With r2SCAN meta-GGA, we obtain for the (100) surface of Ba2CaReO6 (I4/m) (5.9 Å film) an average distance from each atom to its closest neighbor of 2.098 angstrom, an extent of the slab's atomic coordinates along the surface normal of 4.950 angstrom and a minimum distance between any two atoms of 1.785 angstrom.
Calculations on MoSi₂W (P4mm) with DFT (PBEsol) yield a DOS near EF (about ±0.4 eV) of 0.322 states/eV per atom.
Calculations on a sheet of HfSSe (P2₁/m) (2 layers) with HSE06+D3(BJ) yield an absorbed-to-incident intensity ratio I_abs/I0 at 589 nm (free-standing film) of 0.846 % and an absorbed-to-incident intensity ratio I_abs/I0 at 193 nm (free-standing film) of 25.79 %.
With r2SCAN meta-GGA, we obtain for Ta4Pt (I4/m) a DOS near EF (about ±0.2 eV) of 0.693 states/eV per atom.
With EAM (force field), we obtain for Al₂Co₃Cu₂ (R3m) an elastic constant C44 of 33.59 GPa, a Poisson's ratio νH in the Hill approximation of 0.325, a longitudinal wave speed cL in a polycrystal of 4.532 km/s, a transverse elastic wave velocity in the polycrystal of 2.306 km/s and a Debye temperature derived from elastic moduli of 329.5 K.
Calculations on SrSn2Te3 (P-3m1) with GLLB-SC yield a calculated VBM–CBM gap of 1.2 eV.
With PET-OMat-S (machine-learned potential), we obtain for FeCo6Pd (P3m1) an E_f of 0.1 eV/atom.
Calculations on In substituting for Sn (site 5 of 6) in Sn3GeSi2 (P3m1) (1 in 18) with r2SCAN meta-GGA yield a calculated energy gap between occupied and unoccupied states of 0.000 eV.
Calculations on the (11-20) surface of MgPbF6 (R-3) (13.3 Å film) with DFT-LDA yield a calculated VBM–CBM gap of 2.5 eV.
Calculations on the CaNbRh₂ (110) surface (P4/mmm) (6.7 Å film) with r2SCAN meta-GGA yield a DOS near EF (about ±0.2 eV) of 0.841 states/eV per atom.
Calculations on Ti3TaNb2Ru6 (P-3m1) with DFT (PBEsol) yield an elastic constant C33 of 365.4 GPa, an elastic constant C44 of 66.18 GPa, a Poisson's ratio νH in the Hill approximation of 0.364, a longitudinal wave speed cL in a polycrystal of 5.761 km/s, a transverse elastic wave velocity in the polycrystal of 2.663 km/s and a Debye temperature derived from elastic moduli of 363.5 K.
Calculations on the Cu₅Ru (100) surface (C2/m) (11.5 Å film) with r²SCAN+SOC yield a work function Φ of 4.8 eV.
With MS-B86bl, we obtain for the Al₇Ca₃Mg₂ (100) surface (C2/m) (13.8 Å film) a work function Φ of 3.2 eV.
Calculations on B2 rhodium aluminide (Pm3̄m) with MACE-MPA-0 (machine-learned potential) yield a volume of 14 Å³ per atom.
With r2SCAN meta-GGA, we obtain for the Al₂Mn (010) surface (Fddd) (5.9 Å film) a DOS near EF (about ±0.2 eV) of 0.542 states/eV per atom, a spin polarization near the Fermi level of -54.67 % and a maximum local spin moment of 3.550 μ_B.
With DFT (PBEsol), we obtain for SSc₂Si (R3̄m) a Debye temperature derived from elastic moduli of 420.5 K.
Calculations on the Bi₂F₈Zn (010) surface (C2/m) (7.3 Å film) with WC yield a conduction band minimum below the vacuum level of 3.2 eV.
With rVV10, we obtain for a neutral tantalum-on-hafnium antisite defect (Ta_{Hf}) (site 2 of 2) in Hf₃Se₈Ta (P3̄m1) (36-atom cell, from the pure elements) a defect formation energy of 1.9 eV.
Calculations on Co substituting for Ni in Y2NiN2 (I4/mmm) (1 in 5) with DFT-LDA (remark: doubtful: it includes the strain energy of another functional's geometry) yield a substitution energy of 0.6 eV.
Calculations on GeO₈Pb₃ (P2) with MACE-MPA-0 (machine-learned potential) yield a transverse elastic wave velocity in the polycrystal of 2.396 km/s and a Debye temperature derived from elastic moduli of 339.3 K.
With MACE-MPA-0 (machine-learned potential), we obtain for the O₄SnV (110) surface (I4₁md) (6.9 Å film) a surface formation energy of 0.9 J m-2.
Calculations on a neutral antimony-on-scandium antisite defect (Sb_{Sc}) in O₆SbScZn₂ (R3) (40-atom cell, from the pure elements) with r²SCAN+D3(BJ)-ATM yield a defect formation energy of 7.9 eV.
Calculations on the neutral niobium vacancy (V_{Nb}) in NbS₆Se₂W₃ (P3m1) (48-atom cell, from the pure elements) with r2SCAN meta-GGA (remark: doubtful: it includes the strain energy of another functional's geometry) yield a defect formation energy of 5.8 eV.
Calculations on the At₂Cs₂ORb₂ (100) surface (I4/mmm) (14.2 Å film) with DFT-LDA yield an ionization potential (IP) of 2.9 eV.